Calculated properties

[HSE06@PBE] antimony trisulfide (Sb2S3) (space group Pnma): calculated VBM–CBM gap = 1.71 eV [measured: band gap 1.62 eV]
[HSE06@PBE] Y2CaSe4 (space group Fd-3m): calculated VBM–CBM gap = 3.12 eV